Simulation summary

GGA-PBE predicts that SbBN2 (No. 115) (remark: doubtful: it relaxed to a cell whose proportions differ from the given one's by over 8%) has a V/N of 10.9 Å³/atom.